Simulation summary

SnGeSSe(100) surface (space group Pmmn, #59), 4.0 Å thick film / HSE06 / IP 5.19 eV
Rb2PdF6 (space group Fm-3m), (111) surface, 19.8 Å film / r²SCAN / IP 7.40 eV